DFT (PBEsol) run on D03 Fe3Ga (Fm-3m) finished: density of states within about 0.2 eV of the Fermi energy = 0.832 states/eV per atom, average Fermi velocity = 2.599 10⁵ m/s, spin polarisation near the Fermi level = -39.59 %, maximum site-projected spin moment = 2.381 Bohr magnetons [observed: ordered moment 1.5 μB (for Fe, 298 K, site A)]
rev-vdW-DF2 run on MgCu3O4 (Amm2) finished: density of states within about 0.2 eV of the Fermi energy = 0.950 states/eV per atom, spin polarisation near the Fermi level = -14.26 %, maximum site-projected spin moment = 0.242 Bohr magnetons